Simulation summary

Formula, Symmetry, System, Method, Remark, Result
TiMoRu3Ni3, "P4mm, tetragonal", -, PET-OMat-S (machine-learned potential), without LO-TO splitting, highest optical phonon frequency at Γ 243 cm-1
Ti2Ge, "P4/nmm, tetragonal", -, r²SCAN, -, crystallographic density Dx 5.738 g cm⁻³; mean nearest-neighbour (NN) spacing 2.626 angstrom; a 3.697 angstrom; lattice parameter c 7.129 angstrom; d_min(Ti–any atom) 2.614 angstrom
Hf2Se3Te, P3m1, "-2.25% uniaxial strain along [1-100], other dimensions held", HSE06+D3(BJ), -, theoretical band gap Eg 0.0 eV
ZrPd2Au, "I4/mmm, tetragonal", -, HISS, -, volume per atom 17 Å^3/atom